Calculated properties

Crystal & Space group & Method & Result \\
\hline
monoclinic CuUCl₆ & C2/m & r2SCAN+U+rVV10 & minimum copper–chlorine bond distance d_min 2.47 Å; minimum uranium–chlorine bond distance d_min 2.51 Å \\
RhPt2Zn & P4/mmm & DFT-r2SCAN & EFG tensor eigenvalue Vzz for Rh -2.55 ×10²¹ V/m²; asymmetry parameter η of the Rh EFG tensor 0.00; EFG tensor eigenvalue Vzz for Zn -3.21 ×10²¹ V/m²; asymmetry parameter η of the Zn EFG tensor 0.00; absolute value of the nuclear quadrupole coupling constant of zinc 9.48 MHz; highest ν_NQR(Zn) 2.84 MHz \\
monoclinic La₆Ru₂Sn & C2/m & DFT-r2SCAN & per-atom electron population of the occupied Sn(5s) states 1.4; barycentre of the filled part of the Sn 5s band referenced to the Fermi energy -6.97 eV; per-atom electron population of the occupied Sn(5p) states 2.9; barycentre of the filled part of the Sn 5p band referenced to the Fermi energy -1.64 eV \\
Ni5SbAs & P4/mmm & DFT-r2SCAN & reflectance at 450 nm 43 %; reflectance at 550 nm 54 %; reflectance at 633 nm 55 %; reflectance at 650 nm 55 % \\